First-principles data

[r2SCAN+rVV10//rev-vdW-DF2] the reaction NH3* + Cl* → NH2* + HCl* on Mo(110) precovered with 5.3 Cl per nm², 1.12 nm² cell (remark: the same calculation in rev-vdW-DF2 missed its lab check on clean surfaces' barriers; the layer rearranges into a higher form than its reference, and a lower one may exist; a lower minimum lies just before the saddle): barrier height from the separately adsorbed reactants = 1.73 eV
[RPBE//rev-vdW-DF2] the reaction Si3H8* + I* → SiH3SiH2SiH2* + HI* on Sc/Si-terminated ScSi(010) (axes c < a < b) (remark: the program warned about an electronic state; only an estimate, as no saddle converged): barrier height from the separately adsorbed reactants = 2.55 eV